First-principles data

## B20 CrGe (P2_13), at 6 GPa
PBEsol results
a-axis lattice constant: 4.651 angstrom
mass density: 8.228 g/cm3
mean distance to the closest neighbouring atom: 2.357 angstrom
d_min(Cr–first shell): 2.357 angstrom
longest Cr bond length in the first coordination shell: 2.853 angstrom
relative volume variation: -3.118 %
measured: CrGe (FeSi type (B20), P213) at ambient pressure: a = 4.789 Å

## Mn-Co-In compound MnCo2In (Fm-3m)
OFR2 results
cell volume per atom: 12.8 Å^3/atom

## ScGaO3 (scandium gallium oxide) (R-3), on the lattice of ScAlO3
PBEsol results
static relative permittivity: 17.2

## MgSnZn2O4 (Imm2)
rev-vdW-DF2 results
formation energy per atom: -1.54 eV atom⁻¹

## Cd3 Mg1 Se1 Te3 (Cm)
HSE06 results
calculated minimum direct band gap: 1.617 eV

## Cl6 I1 P1 (P-42_1m)
DD-RSH-CAM results
calculated band gap Eg: 5.02 eV

## chalcopyrite CuBSe2
r2SCAN+D3(BJ)-ATM+SOC results
formation energy per atom: -0.19 eV atom⁻¹

## Na-Hg compound NaHg (Pm-3m)
rSCAN results
N(E) within ~0.2 eV of EF: 0.405 states/eV per atom
average Fermi velocity: 10.81 10⁵ m/s